DFT results

Calculations on the Li₃PO₄(110)/SnO₂(101) interface with r²SCAN+rVV10 yield an ideal work of separation (W_sep) of 1.26 J m-2, a shortest film–substrate distance of 1.84 angstrom and a dipole potential step across the interface of -0.861 eV.
With r²SCAN+rVV10 with HSE06 band edges, we obtain for MgF₂(100) on top of tetragonal HfO₂(100), coincidence cell 2 a band offset VBM(MgF₂) − VBM(HfO₂) of -3.11 eV and a band offset CBM(MgF₂) − CBM(HfO₂) of 0.213 eV.
Calculations on Fm-3m Rh(111) on Fddd TiSi2(111) with r²SCAN+rVV10 yield an ideal work of separation (W_sep) of 4.49 J m-2, a shortest film–substrate distance of 2.20 angstrom and a CPD of 0.606 eV.
Calculations on the Ti₂O(011̄1)/hexagonal GaN(101̄0) interface with r²SCAN+rVV10 (remark: this method failed a lab check: work of separation) yield an ideal work of separation (W_sep) of 2.56 J m-2.
With HSE06 + SOC, we obtain for the interface of AlP₁₋ₓSbₓ (x = 0.625) with InP, (001) orientation, at the in-plane lattice constant of InP a band offset CBM(InP) − CBM(AlP₀.₃₇₅Sb₀.₆₂₅) of -0.485 eV, a band offset VBM(AlP₀.₃₇₅Sb₀.₆₂₅) − VBM(InP) of 0.486 eV, a theoretical energy gap of AlP₀.₃₇₅Sb₀.₆₂₅ of 1.38 eV and a theoretical energy gap of InP of 1.38 eV.
With r²SCAN+rVV10, we obtain for the PrCd(110)/NaF(100) interface a shortest film–substrate distance of 2.56 angstrom and a dipole potential step across the interface of 2.09 eV.
Calculations on YGe(010) on CaBr₂(010) with r²SCAN+rVV10 with HSE06 band edges (remark: this method failed a lab check: a barrier's change between two metals on one substrate) yield a φBn of 0.676 eV and a φBp of 5.21 eV.
Calculations on the KMgF₃(110)/ScF₃(110) interface, coincidence cell 2 with r²SCAN+rVV10 yield an ideal work of separation (W_sep) of 1.82 J m-2, a shortest film–substrate distance of 2.00 angstrom and a dipole potential step across the interface of -1.45 eV.
With DFT (PBEsol), we obtain for orthorhombic SrCo₂O₄ in Pnma, #62 a magnetic moment of 0.00 μB per atom.
With r²SCAN+rVV10, we obtain for the SrF₂(110)/Sc₂Te₃(001) interface an ideal work of separation (W_sep) of 0.628 J m-2, a shortest film–substrate distance of 1.95 angstrom and a dipole potential step across the interface of -2.57 eV.
With DFT (r2SCAN), we obtain for tetragonal FeCoB in I4₁/amd, #141 a formation energy per atom of -0.15 eV/atom.
Calculations on the Ag(110)/PtSi(101) interface with r²SCAN+rVV10 yield an ideal work of separation (W_sep) of 2.43 J m-2, a shortest film–substrate distance of 2.40 angstrom and a CPD of -0.840 eV.
With r²SCAN with HSE06 band edges, we obtain for a V₅Si₃/Ge(100) Schottky contact a φBn of 0.565 eV and a φBp of 0.0872 eV.
With r²SCAN+rVV10, we obtain for WSSe on MoTe2 a binding energy per unit area of 17.4 meV Å⁻², a van der Waals gap of 3.75 angstrom and an interlayer dipole step of -0.0147 eV.
Calculations on RbF(100) on top of BaSi₂O₅(100) with r²SCAN+rVV10 with HSE06 band edges yield a band offset VBM(RbF) − VBM(BaSi₂O₅) of -0.943 eV and a band offset CBM(RbF) − CBM(BaSi₂O₅) of 0.118 eV.
With r²SCAN+rVV10 with HSE06 band edges, we obtain for Fm-3m SrF2(110) on Fm-3m CsF(110), fit 3 a band offset VBM(SrF₂) − VBM(CsF) of -1.68 eV and a band offset CBM(SrF₂) − CBM(CsF) of 0.0492 eV.
Calculations on the NaH(100)/BaO₂(001) interface with r²SCAN+rVV10 yield an ideal work of separation (W_sep) of 0.322 J m-2, a shortest film–substrate distance of 2.56 angstrom and a dipole potential step across the interface of 0.0927 eV.
Calculations on the Au(111)/Y₂O₃(110) interface with r²SCAN+rVV10 yield a shortest film–substrate distance of 2.27 angstrom and a dipole potential step across the interface of 1.57 eV.
Calculations on the a-ZrO₂–Pt₃Be interface with DFT (r2SCAN) (remark: a learned potential made the glass; this method failed a lab check: effective work function on HfO₂) yield an effective gate work function φm,eff of 4.96 eV.
With r²SCAN+rVV10 with HSE06 band edges, we obtain for Fm-3m BaTe(100) on Fd-3m MgIn2S4(100) a band offset VBM(BaTe) − VBM(MgIn₂S₄) of 1.84 eV and a band offset CBM(BaTe) − CBM(MgIn₂S₄) of 1.16 eV.
Calculations on TaN(101̄1) (P6̄2m) on MgGeN₂(010) with r²SCAN+rVV10 with HSE06 band edges (remark: this method failed a lab check: a barrier's change between two metals on one substrate) yield a φBn of 1.90 eV and a φBp of 2.26 eV.
Calculations on the Rh(100)/PdCu₃(100) interface, coincidence cell 2 with r²SCAN+rVV10 yield an ideal work of separation (W_sep) of 4.88 J m-2, a shortest film–substrate distance of 2.62 angstrom and a CPD of 0.581 eV.
With r²SCAN+rVV10, we obtain for the Al(100)/tetragonal YSi₂(001) interface an ideal work of separation (W_sep) of 2.25 J m-2, a shortest film–substrate distance of 2.59 angstrom and a CPD of -0.223 eV.
Calculations on the LaOCl(001)/GaAs(100) interface with r²SCAN+rVV10 yield an ideal work of separation (W_sep) of 0.490 J m-2, a shortest film–substrate distance of 2.82 angstrom and a dipole potential step across the interface of -0.114 eV.
With DFT (r2SCAN), we obtain for tetragonal Ta₈CoSi₃ in P4/mcc, #124 a shear modulus of 135 GPa and a Young's modulus of elasticity of 338 GPa.
Calculations on the fcc Co(100)/cubic ZnS(100) interface with r²SCAN+rVV10 yield a shortest film–substrate distance of 2.23 angstrom and a dipole potential step across the interface of -2.12 eV.
Calculations on the interface of InAs with Al₀.₆₈₇₅Ga₀.₃₁₂₅As₀.₃₇₅Sb₀.₆₂₅, (001) orientation, at the in-plane lattice constant of InP with HSE06 + SOC yield a band offset CBM(Al₀.₆₈₇₅Ga₀.₃₁₂₅As₀.₃₇₅Sb₀.₆₂₅) − CBM(InAs) of 1.20 eV, a band offset VBM(InAs) − VBM(Al₀.₆₈₇₅Ga₀.₃₁₂₅As₀.₃₇₅Sb₀.₆₂₅) of -0.127 eV, a theoretical energy gap of InAs of 0.319 eV and a theoretical energy gap of Al₀.₆₈₇₅Ga₀.₃₁₂₅As₀.₃₇₅Sb₀.₆₂₅ of 1.39 eV.
With r²SCAN+rVV10, we obtain for the tetragonal ZrO₂(001)/hexagonal BN(0001) interface, coincidence cell 2 an ideal work of separation (W_sep) of 0.320 J m-2, a shortest film–substrate distance of 2.91 angstrom and a dipole potential step across the interface of 0.0905 eV.
Calculations on the a-HfO₂–IrSr interface with DFT (r2SCAN) (remark: a learned potential made the glass) yield a work function Φ of the detached electrode of 2.58 eV and a W_sep (unrelaxed) of 2.56 J m-2.
Calculations on the bcc W(110)/Gd₂Sn₂O₇(110) interface with r²SCAN+rVV10 (remark: this method failed a lab check: work of separation) yield an ideal work of separation (W_sep) of 1.51 J m-2.
Calculations on the Os(0001)/CoSi₂(111) interface with r²SCAN+rVV10 yield an ideal work of separation (W_sep) of 4.61 J m-2, a shortest film–substrate distance of 2.32 angstrom and a CPD of 0.112 eV.
With r²SCAN+rVV10 with HSE06 band edges, we obtain for the 1L-Sb₂Te₃/PtTe₂ interface (remark: this method failed a lab check: a barrier's change between two contacts, against spectra) a φBn of -0.0707 eV and a φBp of 0.805 eV.